DFT results

Within DFT-r2SCAN, Gd6N3Cl4F5 (P-4m2) is found to have a formation energy from the elements of -2.97 eV/atom.

triclinic LiWO2 (P-1) was studied in DFT-r2SCAN, where its theoretical minimum direct band gap equals 1.25 eV.

Within r2SCAN+U, o-LuFeO3 is found to have a max. AM spin splitting of 0.16 eV, a mean altermagnetic band splitting of 0.024 eV and an E(lowest non-altermagnetic order) − E(lowest altermagnetic order) of 63.1 meV per magnetic atom.

Within r2SCAN+U, orthorhombic BaSrFeO4 (Aea2) is found to have a max. atomic moment of 3.39 Bohr magnetons, a spontaneous magnetization of 0.47 T and a min(E_non-FM) − EFM of 1 meV per magnetic atom.

Within r2SCAN+rVV10, orthorhombic SeO2 (Pbcm) is found to have a modulus of rigidity of 21.1 GPa and a Young's modulus E of 51.7 GPa.

Within r2SCAN+rVV10, RbAuC8 (P3m1) is found to have a formation energy from the elements of 0.04 eV/atom.

monoclinic Rb2Pb2O5 (C2/m) was studied in r2SCAN+rVV10, where its theoretical E_gap equals 0.81 eV.

dolomite-type MnSn(BO3)2 was studied in r2SCAN+U, where its density ρ equals 4.77 g/cm3 and its formation energy with respect to competing phases equals -22 meV atom⁻¹. Measurements on MnSn(BO3)2 (R-3) find a density of 4.73 g/cm³ (tusionite).

ilmenite-type MnVO3 (P-1) was studied in r2SCAN+U, where its density ρ equals 4.82 g/cm3 and its formation energy with respect to competing phases equals 11 meV atom⁻¹.

Within DFT-r2SCAN, rhombohedral CaUO4 (R-3m) is found to have a density ρ of 7.44 g/cm3, a formation energy with respect to competing phases of -122 meV atom⁻¹ and a cohesion energy of 6.63 eV/atom. Experiment gives it a density of 7.45 g/cm³.

hexagonal BaPt (P6_3/mmc) was studied in r2SCAN+rVV10, where its net magnetic moment μ equals 0.00 μB per atom.

Within r2SCAN+U, LiMn2CrO4 (Imma) is found to have a mean atomic volume of 9.7 Å³/atom.